r2SCAN+rVV10 run on Cu2SnTe3 (Imm2), (101) surface finished: E_surf = 0.42 J m⁻²
r2SCAN run on (2 1 1) Bi1 In1 Ti6 surface (#200) finished: E_surf = 1.60 J m⁻²